DFT results

AlAg₂BSe₄ (I4̄) | r²SCAN | directionally averaged linear thermal expansion coefficient α_L at 100 K 4.0 ppm/°C | directionally averaged linear thermal expansion coefficient α_L at 200 K 6.6 ppm/°C | directionally averaged linear thermal expansion coefficient α_L at 300 K 7.7 ppm/°C | directionally averaged linear thermal expansion coefficient α_L at 400 K 8.2 ppm/°C | directionally averaged linear thermal expansion coefficient α_L at 500 K 8.4 ppm/°C | directionally averaged linear thermal expansion coefficient α_L at 700 K 8.6 ppm/°C
BiMg₂SrSb (P3m1) | HSE06 + SOC | S_a (undoped, 600 K) -193 μV/K | S_a (undoped, 900 K) -184 μV/K | S_c (undoped, 600 K) 409 μV/K | S_c (undoped, 900 K) 303 μV/K
RuMg₂Na₂H₈ (Pbam) | r²SCAN | rms vibrational amplitude of sodium along a single axis at T = 298 K 0.141 angstrom | rms vibrational amplitude of magnesium along a single axis at T = 298 K 0.099 angstrom | rms vibrational amplitude of ruthenium along a single axis at T = 298 K 0.079 angstrom | rms vibrational amplitude of hydrogen along a single axis at T = 298 K 0.176 angstrom
chalcopyrite SnBeAs₂ (I4̄2d) | r²SCAN | k²_max (thickness-shear mode) 0.1 % | maximum effective transverse piezoelectric coefficient e_31,f 0.07 C/m² | energy-harvesting figure of merit FOM_max 0 GPa
HgAg₂GeTeS₃ (Cm), mobile electrons | r²SCAN + SOC (remark: The undoped crystal's own electrons and holes change the coefficient by 10 μV/K or more up to 10¹⁸ per cm³ at 600 K and up to 10¹⁹ at 900 K, and the second set's often at heavier doping and lower temperature too. Those values hang on the gap, and on giving electrons and holes the same relaxation time. r2SCAN usually makes a gap too narrow. HSE06 gives these bands a gap of 0.80 eV) | absolute Seebeck coefficient S(T = 300 K) at doping level N = 1e+18 cm⁻³ -228 μV/K | absolute Seebeck coefficient S(T = 300 K) at doping level N = 1e+19 cm⁻³ -82 μV/K | absolute Seebeck coefficient S(T = 300 K) at doping level N = 1e+20 cm⁻³ -27 μV/K
Zr2TiPd4As4 (Pm) | r²SCAN + SOC (remark: The undoped crystal's own electrons and holes change the coefficient by 10 μV/K or more up to 10²⁰ per cm³ at 300 K, up to 10²¹ at 600 K and up to 10²¹ at 900 K, and the second set's often at heavier doping and lower temperature too. Those values, of which some even have their sign reversed, hang on the overlap, and on giving electrons and holes the same relaxation time. r2SCAN can close a real gap. HSE06 gives these bands no gap) | intrinsic σ/τ at 300 K 23 ×10¹⁸ per Ω m s | intrinsic σ/τ at 600 K 26 ×10¹⁸ per Ω m s | intrinsic σ/τ at 900 K 29 ×10¹⁸ per Ω m s
PrZn3P3 (P63/mmc) | r²SCAN (remark: has imaginary modes; without LO-TO splitting) | ω_max(Γ) 349 cm^-1
AlSiTe₃ (P3̄1m) | r²SCAN+rVV10 and r²SCAN | α_e 0.375 | electron polaron binding energy 12 meV | conduction-band polaron mass 0.41 m_0 | average ħω_LO 31 meV
ZnCu₂O₃ (Pmmn), calculated at 300 K | r²SCAN | κ_L along a in a single 100 nm grain 11 W m⁻¹ K⁻¹ | single-grain lattice thermal conductivity κ_l (b axis, 100 nm grain) 6.3 W m⁻¹ K⁻¹ | intragrain lattice thermal conductivity along c for a grain size of 100 nm 3.4 W m⁻¹ K⁻¹
SrGeSe₂ (Pmc2₁) | r²SCAN+rVV10 | heat of formation -1.3 eV atom⁻¹
SnB2O3F2 (P31m) | r²SCAN (remark: signs depend on the cell's orientation) | second-harmonic generation coefficient d11 1.66 pm/V | second-harmonic generation coefficient d33 1.02 pm/V | second-harmonic generation coefficient d31 -0.26 pm/V
Sc4ZrN5 (Immm) | r²SCAN | resistivity temperature coefficient α at 300 K 0.52 % per K | ρ(77 K) 0.56 μΩ·cm | resistivity of a 8 nm nanowire along the most favorable of the three axes at 300 K 29 μΩ·cm | current-weighted average electron MFP ⟨ℓ⟩ at 300 K 14 nm | transport relaxation time τ_tr (Drude model, 300 K) 17 fs | electronic thermal conductivity κ_e at 300 K estimated using the Wiedemann-Franz law 46 W m⁻¹ K⁻¹